Simulation summary

freestanding Hf₀.₅Zr₀.₅O₂ membrane with (001) faces and 6 cation layers, derived from the monoclinic P21/c polymorph, planes alternating Hf and Zr, 2×1 in-plane supercell, unpassivated, 1 Be substituting Hf plus 1 O vacancy per 53 Å² surface cell, dopants mid-film; LDA on r2SCAN+rVV10 geometries (remark: not checked against measurements; its sign can depend on which middle layer the dopants took); vacuum-level offset relative to its undoped value (high-E_vac face minus low-E_vac face, labelled prior to doping): 0.29 eV
a free-standing (0001) film of 7 cation layers cut from wurtzite (P63mc) ZnO, 2×2 cell, with 2 × (OH⁻ added on the positive face and H⁺ added on the negative face), doped with 1 Ca for Zn per 36 Å² cell, dopants in the outermost cation layer at the polarization's negative face; r2SCAN on r2SCAN+rVV10 geometries (remark: not checked against measurements; sensitive to the arrangement of H); Δ[E_vac(+P face) − E_vac(−P face)] on doping: 0.04 eV
freestanding Hf₀.₅Zr₀.₅O₂ membrane with (001) faces and 6 cation layers, derived from the polar oIII polymorph (Pca2_1), polar axis c, Hf and Zr in alternate planes, 1×2 cell, with 2 × (OH⁻ added on the positive face and H⁺ added on the negative face), doped with 1 Ce for Hf per 53 Å² cell, dopants in the outermost cation layer at the polarization's positive face; r2SCAN+rVV10 (remark: not checked against measurements; sensitive to the arrangement of H); Δ[E_vac(+P face) − E_vac(−P face)] on doping: 0.05 eV
a free-standing (001) film of 6 cation layers cut from polar orthorhombic (Pca21) ZrO2, polar axis c, 1×2 cell, with 2 × (OH⁻ added on the positive face and H⁺ added on the negative face), doped with 2 Lu for Zr and 1 O vacancy per 53 Å² cell, dopants in the outermost cation layer at the polarization's negative face; r2SCAN on r2SCAN+rVV10 geometries (remark: not checked against measurements; sensitive to the arrangement of H); Δ[E_vac(+P face) − E_vac(−P face)] on doping: -0.82 eV
a free-standing (001) film of 6 cation layers cut from polar orthorhombic (Pca21) ZrO2, polar axis c, 1×2 cell, with 2 × (OH⁻ added on the positive face and H⁺ added on the negative face), doped with 2 Ga for Zr and 1 O vacancy per 53 Å² cell, dopants in the outermost cation layer at the polarization's negative face; r2SCAN+rVV10 (remark: not checked against measurements; sensitive to the arrangement of H); Δ[E_vac(+P face) − E_vac(−P face)] on doping: 0.17 eV
freestanding Hf₀.₅Zr₀.₅O₂ membrane with (001) faces and 6 cation layers, derived from the polar oIII polymorph (Pca2_1), polar axis c, Hf and Zr in alternating planes, 1×2 cell, with 2 OH⁻ on the positive face and 2 H⁺ on the negative face, doped with 1 Mg for Hf and 1 O vacancy per 53 Å² cell, dopants in the outermost cation layer at the negative face; r2SCAN+rVV10 (remark: not checked against measurements; includes a lasting rearrangement of the host; sensitive to the arrangement of H); Δ[E_vac(+P face) − E_vac(−P face)] on doping: 0.04 eV
a free-standing (111) film of 6 cation layers cut from polar orthorhombic (Pca21) ZrO2, polar axis c, with 1 × (OH⁻ added on the positive face and H⁺ added on the negative face), doped with 1 Al for Zr and 1 interstitial H per 46 Å² cell, dopants in the outermost cation layer at the polarization's negative face; PBEsol on r2SCAN+rVV10 geometries (remark: not checked against measurements; includes a lasting rearrangement of the host; sensitive to the arrangement of H); Δ[E_vac(+P face) − E_vac(−P face)] on doping: -0.70 eV
freestanding HfO₂ membrane with (111) faces and 6 cation layers, derived from the polar oIII polymorph (Pca2_1), P ∥ c, 1×2 supercell of area 90 Å², 2 OH⁻/H⁺ adsorbate pairs on the +/− polar faces, 2 La on Hf sites plus 1 V_O, dopants in the first cation layer at the − face; PBEsol on r2SCAN+rVV10 geometries (remark: not checked against measurements; includes a lasting rearrangement of the host; sensitive to the arrangement of H); Δ[E_vac(+P face) − E_vac(−P face)] on doping: 0.57 eV
freestanding HfO₂ membrane with (111) faces and 6 cation layers, derived from the polar oIII polymorph (Pca2_1), Ps ∥ c, 1×2, 2 OH⁻ added on the face the polarization points toward and 2 H⁺ on the opposite face, 1 Si for Hf per 90 Å² cell, dopants in the middle of the film; r2SCAN+rVV10 (remark: not checked against measurements; sensitive to the arrangement of H; its sign can depend on which middle layer the dopants took); Δ[E_vac(+P face) − E_vac(−P face)] on doping: -0.11 eV
freestanding Hf₀.₅Zr₀.₅O₂ membrane with (001) faces and 6 cation layers, derived from the polar oIII polymorph (Pca2_1), polar c axis, alternate Hf and Zr layers, 1 × 2 in-plane cell, OH⁻/H⁺ passivation (2 of each, OH⁻ on the positive face, H⁺ on the negative face), 2 La-for-Hf substitution and 1 O vacancy per 53 Å² cell, dopants in the middle of the film; LDA on r2SCAN+rVV10 geometries (remark: not checked against measurements; includes a rearrangement of a face; sensitive to the arrangement of H; its sign can depend on which middle layer the dopants took); Δ[E_vac(+P face) − E_vac(−P face)] on doping: -1.18 eV